DFT results

When a Zn atom (neighbours O at 1.99, 2.01, 2.01 and 2.05 Å; nearest metal Ga at 2.87 Å; 1.87 Å from the defect) at an O vacancy (charge +1; the missing O was bonded to 1 In, 1 Ga and 1 Zn; nearest metals Ga at 1.7 Å, Zn at 1.9 Å, In at 2.3 Å, Ga at 2.8 Å and Ga at 3.3 Å) in low-density a-InGaZnO₄ (ρ = 5.53 g/cm³) is calculated with HSE06 on r2SCAN geometries (remark: not checked against measurements; a learned potential made the glass; the isotropic part lacks core polarization; this form is never the stable one in HSE06), the isotropic ⁶⁷Zn hyperfine coupling is 50.7 MHz, the principal ⁶⁷Zn hyperfine value (smallest in size) is 42.0 MHz, the principal ⁶⁷Zn hyperfine value (middle in size) is 47.2 MHz and the principal ⁶⁷Zn hyperfine value (largest in size) is 62.8 MHz.